Computed values

crystal	functional	grain boundary energy per unit area [J/m^2]
Σ11(332) GB in copper	HSE06 (on a learned potential's structure, coarse mesh)	0.609